transition-state theory on rev-vdW-DF2//r²SCAN+rVV10 gives the reaction [O]* + HfCp(NMe2)3 → NMe2* + [O]Hf(C5H5)(NMe2)2 (HfCp(NMe2)3 = (cyclopentadienyl)tris(dimethylamido)hafnium) at a full inhibitor layer of butanoic acid (bound by nPrCOOH → C4H7O* + O* + ½ H2; 4.0 per nm²) on bare W(110) surface (supercell area 1.48 nm², p_gas = 10 Pa) (remark: not checked against measurements; from a constrained structure, not a true saddle; the final products' energy is unknown; with estimated vibrations) a log10 of the net rate per site in s⁻¹ at 150 °C, ignoring competing reactions of -46.7, a log10 of the net rate per site in s⁻¹ at 250 °C, ignoring competing reactions of -39.1 and a log10 of the net rate per site in s⁻¹ at 350 °C, ignoring competing reactions of -34.0. transition-state theory on optB88-vdW//r²SCAN+rVV10 predicts that the reaction O-H* + MoCp2H2 → O-MoH2(C5H5)* + CpH (MoCp2H2 = bis(cyclopentadienyl)dihydridomolybdenum) on O-terminated TiN(111) with 1 ML O on the sites of the next N layer and H on 1/3 of the O atoms (supercell area 0.93 nm², p_gas = 10 Pa) (remark: r2SCAN+rVV10 missed its lab check on sticking probabilities; a higher saddle may lie on the way; a lower path may exist; with estimated vibrations) has a log10 of the net rate per site in s⁻¹ at 150 °C, ignoring competing reactions of -16.0, a log10 of the net rate per site in s⁻¹ at 250 °C, ignoring competing reactions of -13.1, a log10 of the net rate per site in s⁻¹ at 350 °C, ignoring competing reactions of -11.1 and a log10 of the net rate per site in s⁻¹ at 450 °C, ignoring competing reactions of -9.6. transition-state theory on optB88-vdW//r²SCAN+rVV10 predicts that the reaction O-H* + Hf(MeCp)2Me(OMe) → O-Hf(MeCp)2(OMe)* + CH4 (Hf(MeCp)2Me(OMe) = methoxo(methyl)bis(methylcyclopentadienyl)hafnium) at a full inhibitor layer of acetic acid (bound by AcOH + OH* → C2H3O2* + H2O; 3.4 per nm²), less one molecule per cell, on amorphous SiO2 with 4.1 OH per 100 Å² of surface (supercell area 1.45 nm², p_gas = 10 Pa) (remark: not checked against measurements; one patch of a glass that a learned potential made; the slab has a lower form; with estimated vibrations) has a log10 of the net rate per site in s⁻¹ at 150 °C, ignoring competing reactions of 1.4, a log10 of the net rate per site in s⁻¹ at 250 °C, ignoring competing reactions of 1.0 and a log10 of the net rate per site in s⁻¹ at 350 °C, ignoring competing reactions of 0.5. transition-state theory on optB88-vdW//r²SCAN+rVV10 gives the reaction NH2* + Hhfac → hfac* + NH3 (Hhfac = hexafluoroacetylacetone (enol)) on a-Si3N4 with 4.3 NH2/nm² and 4.3 NH/nm² (supercell area 1.16 nm², p_gas = 10 Pa) (remark: r2SCAN+rVV10 missed its lab check on sticking probabilities; a lower path may exist; its edge-sharing tetrahedra may be unusually reactive; one patch of a glass that a learned potential made; the slab has a lower form) a log10 of the net rate per site in s⁻¹ at 150 °C, ignoring competing reactions of -0.2, a log10 of the net rate per site in s⁻¹ at 250 °C, ignoring competing reactions of -0.4, a log10 of the net rate per site in s⁻¹ at 350 °C, ignoring competing reactions of -0.6 and a log10 of the net rate per site in s⁻¹ at 450 °C, ignoring competing reactions of -0.6. transition-state theory on HSE06-D3(BJ)//r²SCAN+rVV10 predicts that the reaction O-[C4H12NSi]* + HfI4 → O-HfI3* + [C4H12NSi]I at a full inhibitor layer of bis(dimethylamino)dimethylsilane (bound by SiMe2(NMe2)2 + H* → SiC4H12N* + C2H7N; 1.7 per nm²), less one molecule per cell, on amorphous HfO2 with 6.7 OH per 100 Å² of surface (supercell area 1.19 nm², p_gas = 10 Pa) (remark: not checked against measurements; one patch of a glass that a learned potential made; with estimated vibrations) has a log10 of the net rate per site in s⁻¹ at 150 °C, ignoring competing reactions of -6.4, a log10 of the net rate per site in s⁻¹ at 250 °C, ignoring competing reactions of -2.7 and a log10 of the net rate per site in s⁻¹ at 350 °C, ignoring competing reactions of -0.7. transition-state theory on r²SCAN+rVV10 gives the reaction Si-H* + SiH4 → Si-SiH3* + H2 on H-terminated Si(100)-(2×1), one H per surface dimer atom (supercell area 1.18 nm², p_gas = 10 Pa) (remark: this method missed its lab check on sticking probabilities; with estimated vibrations) a log10 of the net rate per site in s⁻¹ at 150 °C, ignoring competing reactions of -25.1, a log10 of the net rate per site in s⁻¹ at 250 °C, ignoring competing reactions of -19.9, a log10 of the net rate per site in s⁻¹ at 350 °C, ignoring competing reactions of -16.3 and a log10 of the net rate per site in s⁻¹ at 450 °C, ignoring competing reactions of -13.7. transition-state theory on rev-vdW-DF2//r²SCAN+rVV10 gives the reaction [C2H2N3]H* + HfCl4 → [C2H2N3]HfCl3* + HCl at a full inhibitor layer of 1,2,4-triazole (bound by triazole → C2H3N3*; 3.8 per nm²) on bare Ru(0001) surface (supercell area 1.57 nm², p_gas = 10 Pa) (remark: not checked against measurements; from a constrained structure, not a true saddle; the true top may be higher; with estimated vibrations) a log10 of the net rate per site in s⁻¹ at 150 °C, ignoring competing reactions of -5.8, a log10 of the net rate per site in s⁻¹ at 250 °C, ignoring competing reactions of -2.2 and a log10 of the net rate per site in s⁻¹ at 350 °C, ignoring competing reactions of 0.3. transition-state theory on optB88-vdW//r²SCAN+rVV10 predicts that the reaction [C5H14NSi]* + GaMe3 → Me* + [C5H14NSi]GaMe2* (GaMe3 = trimethylgallium) at a full inhibitor layer of (dimethylamino)trimethylsilane (bound by SiMe3(NMe2) → SiC5H14N* + ½ H2; 2.0 per nm²) on bare Mo(110) (1.54 nm² cell, gas at 10 Pa) (remark: not checked against measurements; from a constrained structure, not a true saddle; the product can fall back, so it assumes a further step that takes 1 s; with estimated vibrations) has a log10 of the net rate per site in s⁻¹ at 150 °C, ignoring competing reactions of -16.5, a log10 of the net rate per site in s⁻¹ at 250 °C, ignoring competing reactions of -16.1 and a log10 of the net rate per site in s⁻¹ at 350 °C, ignoring competing reactions of -15.8. transition-state theory on rev-vdW-DF2//r²SCAN+rVV10 gives the reaction Mo(CO)6 → Mo(CO)5* + CO at a full inhibitor layer of methanethiol (bound by MeSH + OH* → CH3S* + H2O; 4.5 per nm²) on amorphous Al2O3 with 7.2 OH per 100 Å² of surface (supercell area 1.11 nm², p_gas = 10 Pa) (remark: not checked against measurements; from a constrained structure, not a true saddle; one patch of a glass that a learned potential made; the slab has a lower form; with estimated vibrations) a log10 of the net rate per site in s⁻¹ at 150 °C, ignoring competing reactions of -27.2, a log10 of the net rate per site in s⁻¹ at 250 °C, ignoring competing reactions of -22.0 and a log10 of the net rate per site in s⁻¹ at 350 °C, ignoring competing reactions of -18.4. transition-state theory on HSE06-D3(BJ)//r²SCAN+rVV10 gives the reaction Ru(tmm)(CO)3 → Ru(tmm)(CO)2* + CO (Ru(tmm)(CO)3 = tricarbonyl(trimethylenemethane)ruthenium) at a full inhibitor layer of 3-hexyne (bound by hexyne + H* → C6H11*; 2.7 per nm²) on amorphous TiO2 with 4.1 OH per nm² (1.46 nm² cell, gas at 10 Pa) (remark: not checked against measurements; no saddle was found; one patch of a glass that a learned potential made; the products lie above the transition state; with estimated vibrations) a log10 of the net rate per site in s⁻¹ at 150 °C, ignoring competing reactions of -23.0, a log10 of the net rate per site in s⁻¹ at 250 °C, ignoring competing reactions of -18.5 and a log10 of the net rate per site in s⁻¹ at 350 °C, ignoring competing reactions of -15.5. transition-state theory on optB88-vdW//r²SCAN+rVV10 predicts that the reaction HfCl4 → HfCl3* + Cl* at a full inhibitor layer of diethyl sulfide (bound by Et2S → C4H9S* + ½ H2; 2.7 per nm²) on bare Cu(111) surface (supercell area 1.48 nm², p_gas = 10 Pa) (remark: not checked against measurements; a higher saddle may lie on the way; the inhibitors move aside, over an unknown barrier; the product can fall back, so it assumes a further step that takes 1 s; with estimated vibrations) has a log10 of the net rate per site in s⁻¹ at 150 °C, ignoring competing reactions of -6.7, a log10 of the net rate per site in s⁻¹ at 250 °C, ignoring competing reactions of -7.8 and a log10 of the net rate per site in s⁻¹ at 350 °C, ignoring competing reactions of -8.5. transition-state theory on rev-vdW-DF2//r²SCAN+rVV10 predicts that the reaction Ru(EtCp)2 → C14H17Ru* + H* (by C-H scission; Ru(EtCp)2 = bis(ethylcyclopentadienyl)ruthenium) at a full inhibitor layer of 3-hexyne (bound by hexyne → C6H9* + ½ H2; 3.4 per nm²), less one molecule per cell, on bare Co(0001) (1.47 nm² cell, gas at 10 Pa) (remark: not checked against measurements; assumes that the H is carried off; with estimated vibrations) has a log10 of the net rate per site in s⁻¹ at 150 °C, ignoring competing reactions of -3.7, a log10 of the net rate per site in s⁻¹ at 250 °C, ignoring competing reactions of -3.2 and a log10 of the net rate per site in s⁻¹ at 350 °C, ignoring competing reactions of -2.9.